* tetragonal Ru2Al3 (space group No. 139), oxygen in an interstitial position, most stable site, O next to 3 Al and 1 Ru, O taken from O2 gas: DFT (r2SCAN) (remark: not checked against measurements) E_sol (no ZPE) -1.18 eV, E_sol (with ZPE) -1.13 eV
* amorphous SiOC (9 at.% C, no H, modeled as Si42C10O64), one Kr atom, at one cell's lowest site, centred 3.48 Å from the nearest atom of the undisturbed glass, closest contact Kr to O 3.49 Å: r²SCAN+rVV10 (remark: not checked against measurements; the glass is a bond-switching model) solution energy (relative to the free gas, negative if bound) -0.36 eV, ZPE correction to the solution energy 0.01 eV